Computed values

hafnium zirconium nickel arsenide (Hf2ZrNi4As4) in Pm by DFT-r2SCAN -> rms displacement at 298 K (Ni, a) 0.087 Å, rms displacement at 298 K (Ni, b) 0.078 Å, rms displacement at 298 K (Ni, c) 0.076 Å, rms displacement at 298 K (As, a) 0.070 Å, rms displacement at 298 K (As, b) 0.067 Å, rms displacement at 298 K (As, c) 0.073 Å
orthorhombic Bi2Se3 in Pnma by r2SCAN+rVV10 -> rms displacement at 298 K (Bi, a) 0.133 Å, rms displacement at 298 K (Bi, b) 0.119 Å, rms displacement at 298 K (Bi, c) 0.128 Å, rms displacement at 298 K (Se, a) 0.118 Å, rms displacement at 298 K (Se, b) 0.115 Å, rms displacement at 298 K (Se, c) 0.114 Å
BSe in R-3m by r2SCAN+rVV10 -> rms displacement at 298 K (B, c) 0.094 Å, rms displacement at 298 K (B, perpendicular to c) 0.074 Å, rms displacement at 298 K (Se, c) 0.090 Å, rms displacement at 298 K (Se, perpendicular to c) 0.066 Å
ErBi2O4Br in P4/mmm by DFT-r2SCAN -> rms displacement at 298 K (Er, c) 0.087 Å, rms displacement at 298 K (Er, perpendicular to c) 0.070 Å, rms displacement at 298 K (Bi, c) 0.076 Å, rms displacement at 298 K (Bi, perpendicular to c) 0.073 Å, rms displacement at 298 K (O, c) 0.094 Å, rms displacement at 298 K (O, perpendicular to c) 0.079 Å
titanium oxide (TiO) in P-62m by r2SCAN+U -> rms displacement at 298 K (Ti, c) 0.053 Å, rms displacement at 298 K (Ti, perpendicular to c) 0.055 Å, rms displacement at 298 K (O, c) 0.064 Å, rms displacement at 298 K (O, perpendicular to c) 0.061 Å
La2Te4SeS in Amm2 by r2SCAN+rVV10 -> rms displacement at 298 K (La, a) 0.089 Å, rms displacement at 298 K (La, b) 0.087 Å, rms displacement at 298 K (La, c) 0.094 Å, rms displacement at 298 K (Te, a) 0.093 Å, rms displacement at 298 K (Te, b) 0.092 Å, rms displacement at 298 K (Te, c) 0.109 Å
CaLaAgTe3 in P21/m by r2SCAN+rVV10 -> rms displacement at 298 K (La, a) 0.102 Å, rms displacement at 298 K (La, b) 0.086 Å, rms displacement at 298 K (La, c) 0.109 Å, rms displacement at 298 K (Te, a) 0.110 Å, rms displacement at 298 K (Te, b) 0.100 Å, rms displacement at 298 K (Te, c) 0.105 Å
silver manganese palladium oxide (AgMnPdO4) in Imma by r2SCAN+U -> rms displacement at 298 K (Ag, a) 0.121 Å, rms displacement at 298 K (Ag, b) 0.101 Å, rms displacement at 298 K (Ag, c) 0.096 Å, rms displacement at 298 K (Mn, a) 0.080 Å, rms displacement at 298 K (Mn, b) 0.076 Å, rms displacement at 298 K (Mn, c) 0.081 Å